First-principles data

compound  space group  method  remark  result
YFeSi2  P21/m  r2SCAN meta-GGA  -  stiffness coefficient c44 82.5 GPa; stiffness coefficient c55 66.0 GPa; stiffness coefficient c66 82.0 GPa; stiffness coefficient c15 -7.1 GPa; stiffness coefficient c25 21.0 GPa; stiffness coefficient c35 -20.3 GPa
monoclinic ZrOSCl₆  P2₁/c, monoclinic  r2SCAN+rVV10  elastically unstable  stiffness coefficient c44 2.3 GPa; stiffness coefficient c55 5.7 GPa; stiffness coefficient c66 -2.1 GPa; stiffness coefficient c15 -0.6 GPa; stiffness coefficient c25 0.0 GPa; stiffness coefficient c35 2.5 GPa
HfTi2C3  Immm  r2SCAN meta-GGA  -  stiffness coefficient c44 177 GPa; stiffness coefficient c55 197 GPa; stiffness coefficient c66 184 GPa
triclinic NaFe₂HP₂O₈  P1̄, triclinic  r2SCAN+U  -  stiffness coefficient c45 2.2 GPa; stiffness coefficient c46 5.4 GPa; stiffness coefficient c56 1.0 GPa
triclinic C₆H₉BrN₂O₆P₂  P1̄, triclinic  r2SCAN+rVV10  -  stiffness coefficient c45 -2.7 GPa; stiffness coefficient c46 -6.1 GPa; stiffness coefficient c56 1.6 GPa
ZnGa3Al2  P-1  r2SCAN meta-GGA  -  stiffness coefficient c24 -21.3 GPa; stiffness coefficient c25 -0.3 GPa; stiffness coefficient c26 1.7 GPa; stiffness coefficient c34 -11.5 GPa; stiffness coefficient c35 2.2 GPa; stiffness coefficient c36 0.0 GPa
triclinic Al₂Au₂Ag  P1̄, triclinic  r2SCAN meta-GGA  -  stiffness coefficient c11 156 GPa; stiffness coefficient c12 95.0 GPa; stiffness coefficient c13 75.6 GPa; stiffness coefficient c22 189 GPa; stiffness coefficient c23 102 GPa; stiffness coefficient c33 150 GPa
monoclinic NbCa₅N₅  Cm, monoclinic  r2SCAN meta-GGA  -  stiffness coefficient c46 6.0 GPa
rhombohedral Ir₂MnHf₄  R3̄m, rhombohedral  r2SCAN meta-GGA  -  stiffness coefficient c11 271 GPa; stiffness coefficient c12 124 GPa; stiffness coefficient c13 139 GPa; stiffness coefficient c33 244 GPa; stiffness coefficient c44 89.7 GPa; stiffness coefficient c14 27.0 GPa
orthorhombic PdSr₂O₄  Pbam, orthorhombic  r2SCAN meta-GGA  -  stiffness coefficient c11 157 GPa; stiffness coefficient c12 92.6 GPa; stiffness coefficient c13 44.6 GPa; stiffness coefficient c22 159 GPa; stiffness coefficient c23 68.3 GPa; stiffness coefficient c33 222 GPa
monoclinic ordered La₃IrTe₁.₅Se₀.₅  C2/m, monoclinic  r2SCAN+rVV10  -  stiffness coefficient c11 121 GPa; stiffness coefficient c12 36.9 GPa; stiffness coefficient c13 47.8 GPa; stiffness coefficient c22 96.2 GPa; stiffness coefficient c23 49.6 GPa; stiffness coefficient c33 89.9 GPa
cubic InCuPdZr  F4̄3m, cubic  r2SCAN meta-GGA  -  stiffness coefficient c11 168 GPa; stiffness coefficient c12 128 GPa; stiffness coefficient c44 73.4 GPa
beta-sodium titanium(III) diphosphate  -  r2SCAN+U  -  stiffness coefficient c44 46.4 GPa; stiffness coefficient c55 24.5 GPa; stiffness coefficient c66 45.7 GPa; stiffness coefficient c15 -0.1 GPa; stiffness coefficient c25 -2.2 GPa; stiffness coefficient c35 5.4 GPa
monoclinic MnMgLa₂O₆  C2/m, monoclinic  r2SCAN+U  -  stiffness coefficient c11 309 GPa; stiffness coefficient c12 90.7 GPa; stiffness coefficient c13 104 GPa; stiffness coefficient c22 314 GPa; stiffness coefficient c23 96.0 GPa; stiffness coefficient c33 295 GPa
triclinic C₇H₁₄Cl₂N₄O₂Zn  P1̄, triclinic  r2SCAN+rVV10  -  stiffness coefficient c45 -0.2 GPa; stiffness coefficient c46 1.7 GPa; stiffness coefficient c56 -2.2 GPa
Yb2Pd2Cd  P4/mbm  r2SCAN meta-GGA  -  stiffness coefficient c11 105 GPa; stiffness coefficient c12 58.7 GPa; stiffness coefficient c13 61.2 GPa; stiffness coefficient c33 90.3 GPa; stiffness coefficient c44 39.8 GPa; stiffness coefficient c66 31.8 GPa